DFT results

ZrMo2O8 (Pmn21)
functional: r2SCAN meta-GGA
elastic constant C11: 117 GPa
elastic constant C12: 49.3 GPa
elastic constant C13: 41.5 GPa
elastic constant C22: 68.4 GPa
elastic constant C23: 39.9 GPa
elastic constant C33: 115 GPa